Computed values

## ζ′-Au5Sn, (10-10) facet, 8.8 Å film
PBEsol results
nearest-neighbor distance averaged over all atoms: 2.752 Å
separation of the film's two opposite outermost atomic planes: 7.422 Å
minimum atomic pair distance r_min: 2.664 Å

## tetragonal Sc5Sn2Sb (No. 140)
r2SCAN results
density of states within about 0.4 eV of the Fermi energy: 1.060 states/eV per atom

## triclinic Ag2CuPO4 (No. 1), neutral vacant Ag site (Va_Ag) (5-fold site), 32-atom cell
HSE06 results
computed maximum gap around the Fermi energy: 0.992 eV
computed E_gap (HOMO-LUMO): 0.536 eV
net spin magnetisation per cell: 0.999 μ_B
highest spin magnetic moment among all atomic sites: 0.728 μ_B

## monoclinic SrRuP2O8 (No. 12)
r2SCAN+D3(BJ)-ATM results
highest spin magnetic moment among all atomic sites: 1.246 μ_B